{"formula": "monoclinic Cs2Al2P2S", "sg": "C2/m", "xc": "r²SCAN+SOC", "average volume per atom [Å³/atom]": 28}
{"formula": "tetragonal GdYNb2O8", "sg": "I-4m2", "xc": "GGA-PBEsol", "average volume per atom [Å³/atom]": 15}
{"formula": "triclinic KSeO4F", "sg": "P-1", "xc": "SevenNet-l3i5 (machine-learned potential)", "average volume per atom [Å³/atom]": 17}
{"formula": "Ca3Ag3AsSb2", "sg": "P-62m", "xc": "PET-OMat-S (machine-learned potential)", "average volume per atom [Å³/atom]": 24}
{"formula": "orthorhombic AlIn2Ga3As2Sb4", "sg": "C222", "xc": "r²SCAN", "average volume per atom [Å³/atom]": 23}
{"formula": "tetragonal Zr2Ge", "sg": "I4/mmm", "xc": "PET-OMat-S (machine-learned potential)", "average volume per atom [Å³/atom]": 20}
{"formula": "Cd6S5Se", "sg": "C222", "xc": "AM05", "average volume per atom [Å³/atom]": 26}
{"formula": "rhombohedral La2Y3", "sg": "R-3m", "xc": "GGA-PBEsol", "average volume per atom [Å³/atom]": 32}